According to HSE06@PBE, c-BAs(110) (16.9 Å film) has an ionisation energy of 5.4 eV. According to LDA, the (110) surface of CaTiF6 (space group Fm-3m) (11.6 Å film) has an ionisation energy of 9.0 eV. At the BLYP level, the (010) surface of Rb2CaSn2Se4 (space group C2/m) (6.2 Å film) (remark: doubtful: the cell's symmetry or starting geometry may have kept it from a lower structure) shows an ionisation energy of 4.0 eV. According to r²SCAN, a two-dimensional (2D) nanosheet of ordered W0.5Mo0.5S1.5Se0.5 (remark: doubtful) has an ionisation energy of 6.1 eV. According to HISS, ordered Mg0.25Cd0.5Zn0.25O(010) (space group C2/m) (4.7 Å film) has an ionisation energy of 5.4 eV. At the r²SCAN level, a thin film exposing the (001) face of rubidium sodium cadmium oxide RbNaCdO2 (about 7 Å thick (on the ordered crystal's own axes), with Cs for the outermost Rb) shows an ionisation energy of 3.5 eV. At the SOGGA level, Na2CN2(100) (space group C2/m) (11.8 Å film) shows an ionisation energy of 4.0 eV. At the r²SCAN level, a two-dimensional (2D) nanosheet of InSbGeTe4 (remark: doubtful) shows an ionisation energy of 4.9 eV. At the LDA level, a (101) film of CdO (about 10 Å thick, with Mg for the outermost Cd) shows an ionisation energy of 5.6 eV. According to HSEsol, a two-dimensional (2D) nanosheet of CaGe2As2 (space group R-3m) (1 layer) has an ionisation energy of 4.8 eV. According to PBEsol, ordered Sn0.5Ge0.5Se0.5Te0.5(11-20) (space group R3m) (6.3 Å film) has an ionisation energy of 4.5 eV. According to HSE06, ordered Mg0.25Cd0.25Hg0.5Te(11-20) (space group R3m) (9.2 Å film) has an ionisation energy of 5.6 eV. At the HSE06 level, GaAl3BAs5(11-20) (space group R3m) (7.8 Å film) shows an ionisation energy of 5.6 eV. At the TPSS level, the (010) surface of KCl2 (space group C2/m) (8.6 Å film) shows an ionisation energy of 6.0 eV. According to r2SCAN+D3(BJ), CdGaSbTe(11-20) (space group R3m) (4.4 Å film) has an ionisation energy of 5.4 eV. At the r²SCAN level, the (010) surface of BaO3 (space group Aea2) (3.6 Å film) shows an ionisation energy of 4.6 eV.